Simulation summary

corundum (Al2O3), complex of oxygen-site fluorine and aluminum-site magnesium (FO–MgAl), charge +1, spin 1/2, about C1 symmetry, nucleus: Al with 6 O at 1.82 to 2.08 Å, 2.08 Å from the atom with the most spin | PBEsol on HSE06 geometries (remark: HSE06, which gave the structure, may spread the hole too far; the isotropic part lacks core polarization) | ²⁷Al isotropic hyperfine coupling constant -7.00 MHz | ²⁷Al anisotropic hyperfine constant b (A∥ = a + 2b) 0.43 MHz
perovskite-structured BaTiO3, (111) film clamped to the lattice of SrRuO3, space group R3m, pseudocubic axes a ≤ b ≤ c | LDA (remark: the same calculation in r2SCAN+rVV10 missed its lab check; the cell is polar, so this may be a frozen ferroelectric's response; r2SCAN+rVV10 missed a lab check of how strain shifts anatase's soft mode) | Δε_soft/ε_ion along a 0.69 | soft-mode fraction of the ionic dielectric constant along b 0.69 | soft-mode share of the c-axis lattice permittivity 0.69
non-crystalline In2O3, In atom (with a share of the trapped electrons; neighbours O at 2.10, 2.16, 2.16 and 2.58 Å; nearest metal In at 2.75 Å; 3.05 Å from the defect) at interstitial H (charge -1; as a hydroxyl; nearest metals In at 2.6 Å, In at 2.7 Å, In at 2.7 Å, In at 2.9 Å and In at 2.9 Å) | r²SCAN (remark: a learned potential made the glass; metals trap two of the electrons, and in HSE06 such forms are almost never as stable as charge +1; includes a lasting rearrangement of the glass) | defect-induced increase in the s-electron population of the atom's sphere 0.09
hydroxylated wurtzite ZnO(0001), with 5.6 bridging OH per nm², surface Zn atom (bonded to 3 O, and to O of the adsorbate; 1.2 Å below the adsorbate-free surface's top heavy atom) beside the adsorbed product of the step O-InMe(dmp)* + H2O → O-In(OH)(dmp)* + CH4 (earlier: InMe2(dmp) binds at O-H and loses Me as CH4; dmp = 3-dimethylaminopropyl), coverage 0.92 per nm² | r2SCAN ΔSCF on r2SCAN+rVV10 geometries (remark: its lab check passed, but had no case like this; the slab has an unscreened polarization field; the slab's own field lowers the top's lines by roughly 0.2 eV against the substrate's; its calibration, in a metal, may not carry over; the product may have lower forms) | Zn 2p3/2 BE (vs. E_vac of the adsorbate-free surface, one-point calibration to experiment) 1024.13 eV